| formula | space group | theory | cohesive energy (E_coh) [eV atom⁻¹] | experiment |
|---|---|---|---|---|
| tetragonal SSeSr2 | P4/mmm, no. 123 | AFQMC | 4.636 | - |
| TeO2 | Fdd2 | AFQMC | 3.636 | TeO2 (P41212): cohesive energy = 3.57 eV per atom (heats of formation) |
| orthorhombic potassium cyanide | Pmmn, no. 59 | AFQMC | 4.831 | - |
| rhombohedral I2KTl | R3m, no. 160 | AFQMC | 2.708 | - |
| 3C-aluminum nitride | - | AFQMC | 5.799 | AlN (hexagonal, P63mc): cohesive energy = 5.8 eV per atom (atomization energy from thermochemical data at 298 K) |
| tetragonal AgLi2PSe4 | I-42m, no. 121 | AFQMC | 3.166 | - |
| trigonal As2Ba2Sr | P-3m1, no. 164 | AFQMC | 3.429 | - |
| rhombohedral CsH5Rb4 | R-3m, no. 166 | AFQMC | 1.783 | - |
| CuAgGe2N2O2 | Pm | AFQMC | 4.290 | - |
| monoclinic Br2H4O2Zn | C2/m, no. 12 | AFQMC | 3.178 | - |
| antifluorite dimagnesium carbide | - | AFQMC | 3.408 | - |
| orthorhombic CdO3Sr2 | Immm, no. 71 | AFQMC | 4.524 | - |
| orthorhombic Cl2H5N | Imm2, no. 44 | AFQMC | 3.067 | - |
| orthorhombic H3Na2Rb | Immm, no. 71 | AFQMC | 1.960 | - |
| cubic H6Rb2Sn | Fm-3m, no. 225 | AFQMC | 2.171 | - |
| CuAu-ordered copper aluminum diselenide | - | AFQMC | 3.791 | - |
| NaLiZnS2 | P3m1 | AFQMC | 3.322 | - |
| tetragonal AlP (aluminum phosphide) | P42/mnm, no. 136 | AFQMC | 4.237 | AlP (F-43m): cohesive energy = 4.26 eV per atom (bulk 3D crystal) |
| zinc-blende CdSe | F-43m | AFQMC | 2.588 | CdSe (P63mc): cohesive energy = 484 kJ/mol (heats of formation) |
| rhombohedral BeCdSSe | R3m, no. 160 | AFQMC | 3.321 | - |
| tetragonal Mg3BN3 (magnesium boron nitride) | P4/mmm, no. 123 | AFQMC | 4.572 | - |
| Ba2InSbO6 | Fm-3m | AFQMC | 5.004 | - |
| rhombohedral MgSiO3 (magnesium metasilicate) | R32, no. 155 | AFQMC | 5.841 | - |
| trigonal CdCl2H2MgO2 | P3m1, no. 156 | AFQMC | 3.607 | - |
| orthorhombic PbS2Sn | Amm2, no. 38 | AFQMC | 3.731 | - |
| delafossite silver aluminate | R-3m, no. 166 | AFQMC | 5.181 | - |
| monoclinic BiGaO3 | Cm, no. 8 | AFQMC | 4.455 | - |
| tetragonal CaHN | I4mm, no. 107 | AFQMC | 3.840 | - |
| tetragonal FH2Na3 | I4/mmm, no. 139 | AFQMC | 2.680 | - |
| orthorhombic Ca2F2Te | Fmmm, no. 69 | AFQMC | 4.815 | - |
| KAlSbH | R3m | AFQMC | 2.841 | - |
| trigonal GaHRbSb | P3m1, no. 156 | AFQMC | 2.638 | - |